2H-WTe2 | the RPA on two polymorphs (on r2SCAN's orbitals) | random-phase approximation (RPA) energy referenced to the alternative crystal structure -1 meV/atom